Calculated properties

At the PET-OMAD-S (machine-learned potential) level, Hf4 N4 Nb1 (space group I4/m, #87) shows a heat of formation of -1.72 eV/atom.
According to PBEsol, Ru2Ir9Co (space group P4/mmm) (+2.4% biaxial strain in the (001) plane, other dimensions held) has an electronic density of states near the Fermi level (within about 0.4 eV) of 1.093 states/eV per atom, an electron spin polarization in an energy window around E_F of -1.21 %, an E(ε) − E(0) of 38.78 meV per atom and an average in-plane normal stress (+ tensile, − compressive) of 17.96 GPa.
According to r2SCAN, Ag2 Sn1 (space group Cmcm, #63) has a heat of formation of 0.07 eV/atom.
At the r2SCAN level, B4N2PSb (space group Cm) shows an average volume per atom of 11.6 A^3/atom.
According to HSE06, Be4ZnS5 (space group I-4m2) has an average volume per atom of 15.3 A^3/atom.
According to PBEsol, FeIrCuZn (space group F-43m) has a net spin moment of 0.79 Bohr magnetons per atom.
At the HSE12 level, In7 Pt4 Rh2 Sn1 (space group Pm, #6) (+1.6% [100] uniaxial strain) shows an electronic density of states near the Fermi level (within about 0.4 eV) of 0.376 states/eV per atom.
At the HSEsol level, F6 I1 K1 (space group R3̄m, #166) shows a calculated E_g (direct) of 5.097 eV and a median energy of optical transitions of 9.394 eV.